- Ba3Zn2As4 (C2/m), (010) surface, 6.8 Å film: PBE+D3(BJ) (remark: doubtful: it includes the strain energy of another functional's geometry) surface energy γ 0.83 J/m²
- tetragonal rutile SnO2, (100) slab, thickness t = 12.1 Å: rigid-ion Morse (force field) surface energy γ 2.20 J/m²
- Ga4AlP5 (I-4m2), (100) slab, thickness t = 5.8 Å: PET-MAD-S 1.6 (machine-learned potential) surface energy γ 0.95 J/m²
- NiAs-type CrTe, (11-20) slab, thickness t = 4.0 Å: LDA (remark: doubtful: it includes the strain energy of another functional's geometry) surface energy γ 0.57 J/m²
- CdSnTe2 (R-3m), (11-20) surface, 8.9 Å film: LDA (remark: doubtful: it includes the strain energy of another functional's geometry) surface energy γ 0.40 J/m²
- PtNiCuAl2 (P3m1), (11-20) slab, thickness t = 4.1 Å: PBE (remark: doubtful: it includes the strain energy of another functional's geometry) surface energy γ 1.55 J/m²
- Mg4ZnO5 (Immm), (001) slab, thickness t = 7.5 Å: PBE surface energy γ 2.17 J/m²
- W, (110) slab, thickness t = 6.7 Å: PBEsol surface energy γ 3.68 J/m² [observed: W (Im-3m): mean surface energy = 2.8 J/m² (crystal-vapor)]
- beta-Ga2O3 (C2/m), (100) slab, thickness t = 17.9 Å: MACE-MPA-0 (machine-learned potential) surface energy γ 0.44 J/m²
- L11 AgSbTe2, (11-20) slab, thickness t = 4.4 Å: revPBE+D3(BJ) surface energy γ 0.67 J/m²
- W2MoN3 (Cm), (010) slab, thickness t = 7.2 Å: PET-MAD-S 1.6 (machine-learned potential) surface energy γ 2.05 J/m²
- PtPb4 (Ccce), (001) slab, thickness t = 10.0 Å: PBEsol surface energy γ 0.65 J/m²
- InP, (110) slab, thickness t = 18.7 Å: r2SCAN (remark: doubtful: it includes the strain energy of another functional's geometry) surface energy γ 0.73 J/m² [observed: surface energy = 0.86 J/m² ((110) face, fracture surface energy)]
- Fe3Co2Ni (Cmmm), (100) slab, thickness t = 3.8 Å: PBE (remark: doubtful: it includes the strain energy of another functional's geometry) surface energy γ 2.55 J/m²
- corundum-type In2O3 (R-3c), (0001) surface, 4.8 Å film: PBEsol surface energy γ 1.25 J/m²
- CaBi2 (Cmcm), (001) slab, thickness t = 11.3 Å: PBE+D3(BJ) (remark: doubtful: it includes the strain energy of another functional's geometry) surface energy γ 0.81 J/m²
- PtSeTe (P3m1), (11-20) slab, thickness t = 7.9 Å: PBE (remark: doubtful: it includes the strain energy of another functional's geometry) surface energy γ 0.83 J/m²
- cuprostibite (Cu2Sb), (001) slab, thickness t = 18.4 Å: PBEsol (remark: doubtful: it includes the strain energy of another functional's geometry) surface energy γ 0.66 J/m²
- LiAlSi (P4/nmm), (001) slab, thickness t = 6.6 Å: RPBE+D3 surface energy γ 0.57 J/m²
- Zn2As3I (C2/c), (001) slab, thickness t = 7.7 Å: PET-MAD-S 1.6 (machine-learned potential) surface energy γ 0.79 J/m²
- FeB-type HfSi, (001) slab, thickness t = 7.8 Å: PBEsol surface energy γ 2.58 J/m²
- RuIn3 (P42/mnm), (001) slab, thickness t = 3.6 Å: PBEsol surface energy γ 1.38 J/m²
- rock-salt ScN (Fm-3m), (001) surface, 6.8 Å film: PBE surface energy γ 1.20 J/m²
- BaAu2PbO4 (C2/m), (010) slab, thickness t = 3.8 Å: revPBE (remark: doubtful: it includes the strain energy of another functional's geometry) surface energy γ 0.34 J/m²